RhSi (Pnma, #62), jump of one matrix rhodium atom into an adjacent vacant rhodium site, jump distance 3.01 Å, fractional displacement (0, -0.5, 0.4)
functional: LAK + a wind-force scattering model
remark: the same calculation in r2SCAN missed its lab check; may be far off, as the crystal has few carriers; its sign is often wrong in transition metals
wind effective valence times resistivity, K, with the current parallel to the atomic jump (negative sign for a wind force along the electron flow): 32 micro-ohm cm